Within HSE06 hybrid DFT, AgCd2GaSe3S (space group Cm) (remark: doubtful: it includes the strain energy of another functional's geometry) is found to have a mixing enthalpy with respect to I-42m AgCd2GaS4 and I-42m AgCd2GaSe4 of 3.140 meV per atom.